Calculated properties

Q: What does PET-MAD-S 1.6 (machine-learned potential) give for Ge$_2$BiInTe$_5$ [R3m] (remark: doubtful: it includes the strain energy of another functional's geometry)?
A: The formation energy is -0.19 eV/atom.